Calculated properties

Task: estimate the r²SCAN result for an O atom (bonded to 3 In and 1 Zn; to 2 In and 1 Zn without the defect; 2.79 Å from the defect) at interstitial H (charge -1; as H on metal; nearest metals In at 1.8 Å, In at 2.8 Å, Ga at 3.0 Å, Zn at 3.2 Å and In at 3.3 Å) in a-InGaZnO4 at a low density of 5.24 g/cm³ (remark: such values missed their lab check; a learned potential made the glass; usually not the lowest form at this charge; includes a lasting rearrangement of the glass).
Answer: ¹⁷O C_Q 4.11 MHz and electric-field-gradient (EFG) asymmetry η 0.04